| compound | space group | functional | correction by AFQMC to the cohesive energy [eV per atom] |
|---|---|---|---|
| CuPN2 | I-42d, No. 122 | AFQMC on cohesion (against r2SCAN) | 0.01 |
| monoclinic GaAlO3 | C2/m, No. 12 | AFQMC on cohesion (against r2SCAN) | 0.01 |
| Be13C5N2 | P4/mmm, No. 123 | AFQMC on cohesion (against r2SCAN) | -0.24 |
| YSc5N6 (yttrium scandium nitride) | C2/m, No. 12 | AFQMC on cohesion (against r2SCAN) | -0.01 |
| SrCd2Te2O7 | C2, No. 5 | AFQMC on cohesion (against r2SCAN) | -0.04 |
| RbSbO3 | R-3, No. 148 | AFQMC on cohesion (against r2SCAN) | -0.01 |
| BeCN2 | Pnma | AFQMC on cohesion (against r2SCAN) | -0.09 |
| ZrOSe | Pnma | AFQMC on cohesion (against r2SCAN+rVV10) | -0.04 |
| kesterite-type copper zinc germanium sulfide | - | AFQMC on cohesion (against r2SCAN) | 0.01 |
| NbSi4N7 | F-43m, No. 216 | AFQMC on cohesion (against r2SCAN) | 0.09 |
| Ruddlesden-Popper strontium orthotitanate | I4/mmm, No. 139 | AFQMC on cohesion (against r2SCAN) | -0.16 |
| BaSrZr2O6 | Imm2 | AFQMC on cohesion (against r2SCAN) | 0.06 |
| MgSi(BO3)2 | R-3, No. 148 | AFQMC on cohesion (against r2SCAN) | -0.03 |
| ScBO3 | Cmcm | AFQMC on cohesion (against r2SCAN) | -0.08 |
| Zn2GaAsN4 | I-42m, No. 121 | AFQMC on cohesion (against r2SCAN) | 0.08 |
| LiCaCuS2 (lithium calcium copper sulfide) | P3m1, No. 156 | AFQMC on cohesion (against r2SCAN) | -0.11 |
| ZnScGaZrN4 | P3m1, No. 156 | AFQMC on cohesion (against r2SCAN) | 0.07 |
| Al2ZrO5 (aluminum zirconium oxide) | Pmmn, No. 59 | AFQMC on cohesion (against r2SCAN) | 0.02 |
| In2GeSe4 | C2/m | AFQMC on cohesion (against r2SCAN+rVV10) | -0.09 |
| ilmenite-type lithium metaarsenate | - | AFQMC on cohesion (against r2SCAN) | 0.06 |
| silicon monosulfide | C2/c, No. 15 | AFQMC on cohesion (against r2SCAN+rVV10) | -0.01 |
| fergusonite yttrium niobate | - | AFQMC on cohesion (against r2SCAN) | 0.09 |
| SrScIO6 | P312 | AFQMC on cohesion (against r2SCAN) | -0.06 |
| Bi2SnO6 | P312 | AFQMC on cohesion (against r2SCAN) | 0.00 |